LiBH4 (P63mc) by DFT-HSE06 => theoretical least direct gap 7.74 eV
NpRh2Sn (Fm-3m, no. 225), compare: elements by DFT-PBEsol => volume in PBEsol 17.96 Å³ per atom, formation energy in PBEsol -0.261 eV per atom, largest moment on an atom in PBEsol 2.97 μB